First-principles data

When the etch step (*CH2)(*O)2SiF + H(g) → (*CH2)(*O)SiHF + *O• (H• breaking the Si-O back bond, from the Si side; CH2 in place of one of the site's O neighbours) on α-cristobalite SiO₂(101) surface with 4.9 single silanols/nm² (supercell cross-section 1.63 nm²) is calculated with RPBE//r2SCAN+rVV10 (remark: r2SCAN+rVV10 missed its lab check on barriers; a lower path may exist; semilocal DFT tends to lower or remove radicals' barriers; the saddle may be that of another motion), the ΔE‡ relative to the adsorbed reactants is 1.76 eV, the E(TS) − E(separated reactants) is 1.82 eV, the activation energy of the reverse reaction is 0.03 eV and the overall barrier height (largest energy of any state relative to any preceding state) is 1.82 eV.

We ran ωB97M-V//r2SCAN+rVV10 on the reaction Ga(CH3)3(g) + H* → Ga(CH3)2* + CH4(g) (exchange with a surface group; the two bonds swap partners) at a surface Ge atom on H-covered Ge(110) (periodic surface cell, 1.36 nm²) (remark: not checked against measurements) and found that its forward reaction barrier from the adsorbed state is 1.37 eV, its apparent activation energy (TS relative to the separated reactants) is 0.92 eV, its backward barrier from the adsorbed products is 2.11 eV and its overall kinetic barrier for reaction and desorption (largest cumulative climb between any state and a later one) is 1.37 eV.